We ran r²SCAN+rVV10 on a zero-bias junction of FE Hf₀.₅Zr₀.₅O₂(001) (Pca2_1) with Ti-terminated TiN(111) on both sides (8 cation planes thick, ordered alloy, rock-salt TiN strained to fit the film, abrupt single-domain model, polarization counted from cubic fluorite, with 1/2 O added and 1/2 H added for each outermost cation at its top interface, polarized away from the top interface, at the interface that the polarization points away from) (remark: not checked against measurements; the film became distorted at an interface) and found that its areal density of contacts from the film's H to the electrode's Ti is 5.0 per nm², its shortest length of contacts from the film's H to the electrode's Ti is 1.84 Å, its mean length of contacts from the film's H to the electrode's Ti is 1.92 Å, its areal density of contacts from the film's O to the electrode's Ti is 34.1 per nm², its shortest length of contacts from the film's O to the electrode's Ti is 1.98 Å and its mean length of contacts from the film's O to the electrode's Ti is 2.18 Å.